At the PBEsol+DMFT level, Si-site Sb (site 5 of 5) in ordered RuGe0.125Si0.875 (P4/mmm, no. 123) (Sb doping level: 14.3%) shows a highest long-lived on-site d-electron moment in the paramagnetic (PM) phase of 0.038 Bohr magnetons and a largest instantaneous d-shell moment m_inst of 1.415 Bohr magnetons.